Simulation summary

DFT (r2SCAN) run on cubic Y2O3 (space group Ia-3), interstitial O next to interstitial O, charge 0 finished: Bader partial charge q on one yttrium atom lying 2.5 Å from the defect center = 2.21 e, Bader partial charge q on one oxygen atom lying 3.2 Å from the defect center = -1.46 e, Bader partial charge q on one yttrium atom lying 3.4 Å from the defect center = 2.19 e, Bader partial charge q on one oxygen atom lying 3.7 Å from the defect center = -1.45 e, average partial charge from Bader analysis of 2 oxygen atoms 3.8 Å away from the defect center = -1.45 e, Bader partial charge q on one yttrium atom lying 3.8 Å from the defect center = 2.21 e